Zr3SiO8 (space group I-42m), self-trapped electron
functional: DFT (r2SCAN)
polaron stabilization energy: 0.57 eV
level position below the CBM: 1.38 eV
lattice distortion energy: 0.81 eV
hopping energy barrier E_hop: 0.23 eV

w-BN, small hole polaron
functional: DFT (r2SCAN)
remark: no self-trapped carrier was found
polaron stabilization energy: 0.00 eV

orthorhombic Cu2 Hg1 S2 Se2 Si1 (space group Fmm2, no. 42), excess electron self-trapped as a small polaron
functional: DFT (r2SCAN)
remark: no self-trapped carrier was found
polaron stabilization energy: 0.00 eV

monoclinic Bi2 O6 Pd1 Zr1 (space group C2, no. 5), excess electron self-trapped as a small polaron
functional: DFT (r2SCAN)
polaron stabilization energy: 0.43 eV
level position below the CBM: 1.23 eV
lattice distortion energy: 0.80 eV
hopping energy barrier E_hop: 0.28 eV

alpha-ZrI2 (space group P2_1/m, no. 11), excess electron self-trapped as a small polaron
functional: r²SCAN+rVV10
remark: no self-trapped carrier was found
polaron stabilization energy: 0.00 eV

Ge, excess electron self-trapped as a small polaron
functional: DFT (r2SCAN)
remark: no self-trapped carrier was found
polaron stabilization energy: 0.00 eV

ZnWN2 (space group P63/mmc), self-trapped hole
functional: DFT (r2SCAN)
remark: no self-trapped carrier was found
polaron stabilization energy: 0.00 eV

monoclinic Rb2 Sc1 Te4 Y1 (space group P2/m, no. 10), excess electron self-trapped as a small polaron
functional: r²SCAN+rVV10
remark: no self-trapped carrier was found
polaron stabilization energy: 0.00 eV